DFT results

Crystal, System, Functional, Remark, Result
O vacancy with added 2 H near the interface of orthorhombic Hf0.5Zr0.5O2(100) on amorphous SiO2, "in orthorhombic Hf₀.₅Zr₀.₅O₂, 0.3 Å from interface 1", HSE06, one site in one model; a metastable level; this method missed its lab check, ε(0/-1) − E_VBM (orthorhombic Hf₀.₅Zr₀.₅O₂) 5.14 eV; ε(-1/-2) − E_VBM (orthorhombic Hf₀.₅Zr₀.₅O₂) 4.79 eV
O vacancy in the interfacial region of orthorhombic Hf₀.₅Zr₀.₅O₂(100) on amorphous Al₂O₃, "site with 2 Al, 1 Hf and 1 Zr neighbors in amorphous Al₂O₃, 0.0 Å away from interface 1", HSE06, one site in one model; the glass itself may hold the carrier; this method missed its lab check, "ε(0/-1) − E_VBM (orthorhombic Hf₀.₅Zr₀.₅O₂) 5.29 eV; transition level below conduction band of orthorhombic Hf0.5Zr0.5O2 (0/-1) 0.27 eV; Et − Ev (0/-1), a-Al₂O₃ 4.96 eV; trap depth below the conduction band of amorphous Al₂O₃, 0/-1 transition 0.48 eV"